First-principles data

According to PBEsol+DMFT, a (100) surface slab of manganese zirconium germanide Mn2ZrGe2 (~8 Å thick, indexed on the ordered crystal's axes) has a largest lasting magnetic moment of any d shell in the paramagnetic regime of 3.074 μ_B and a maximum equal-time d-shell moment of 3.325 μ_B.
At the PBEsol+DMFT level, a cobalt atom occupying a nickel lattice site (site 4 of 4) in platinum nickel silicide Pt2Ni12Si7 (space group P-6) (x_Co = 8.33%) shows a largest lasting magnetic moment of any d shell in the paramagnetic regime of 0.331 μ_B and a maximum equal-time d-shell moment of 1.421 μ_B.
At the PBEsol+DMFT level, BaCaSrFeO6 (space group I-4) shows a largest lasting magnetic moment of any d shell in the paramagnetic regime of 2.392 μ_B and a maximum equal-time d-shell moment of 2.814 μ_B.
At the PBEsol+DMFT level, the (10-10) face of intermetallic LaPtPdIn (space group P6_3mc) (film 4.0 angstroms in thickness) shows a largest lasting magnetic moment of any d shell in the paramagnetic regime of 0.014 μ_B, a maximum equal-time d-shell moment of 0.718 μ_B and a quasiparticle mass renormalisation of 1.005.